Calculated properties

According to r2SCAN, the calcium nickel boride CaNi$_{2}$B [P6$_{2}$22] has a Re ε$_{r}$ at 633 nm wavelength of -6.6 and an imaginary relative permittivity (2nk) at 633 nm of 18.
According to r2SCAN, the lanthanum iridium silicide LaIr$_{3}$Si$_{2}$ [P6/mmm] has a Re ε$_{r}$ at 633 nm wavelength of 1.7 and an imaginary relative permittivity (2nk) at 633 nm of 17.
According to r2SCAN, YHfNi2As2 [P63/mmc] has a Re ε$_{r}$ at 633 nm wavelength of 9.9 and an imaginary relative permittivity (2nk) at 633 nm of 13.
At the r2SCAN level, Sr2IrIn6 [P-3m1] shows a Re ε$_{r}$ at 633 nm wavelength of -11 and an imaginary relative permittivity (2nk) at 633 nm of 18.
According to r2SCAN, the magnesium zirconium nitride MgZr$_{3}$N [Pm-3m] has a Re ε$_{r}$ at 633 nm wavelength of 1.6 and an imaginary relative permittivity (2nk) at 633 nm of 16.
According to r2SCAN, intermetallic YHfRh [Imma] has a Re ε$_{r}$ at 633 nm wavelength of 1.0 and an imaginary relative permittivity (2nk) at 633 nm of 22.
At the r2SCAN level, intermetallic Y$_{2}$RhZn [P2$_{1}$/m] shows a Re ε$_{r}$ at 633 nm wavelength of -4.4 and an imaginary relative permittivity (2nk) at 633 nm of 14.
At the r2SCAN level, the titanium ruthenium sulfide Ti$_{2}$RuS$_{4}$ [C2/m] shows a Re ε$_{r}$ at 633 nm wavelength of 2.8 and an imaginary relative permittivity (2nk) at 633 nm of 12.
At the r2SCAN level, intermetallic Y$_{3}$Pd$_{4}$Ga$_{2}$ [C2/m] shows a Re ε$_{r}$ at 633 nm wavelength of -7.9 and an imaginary relative permittivity (2nk) at 633 nm of 13.
According to r2SCAN, intermetallic BaSr$_{2}$Al$_{2}$Sn$_{2}$ [Immm] has a Re ε$_{r}$ at 633 nm wavelength of 11 and an imaginary relative permittivity (2nk) at 633 nm of 16.
At the r2SCAN level, intermetallic Hf$_{2}$Pt [I4/mmm] shows a Re ε$_{r}$ at 633 nm wavelength of 0.38 and an imaginary relative permittivity (2nk) at 633 nm of 27.
At the r²SCAN+U+rVV10 level, VO$_{2}$Te [C2/m] shows a Re ε$_{r}$ at 633 nm wavelength of -7.6 and an imaginary relative permittivity (2nk) at 633 nm of 4.9.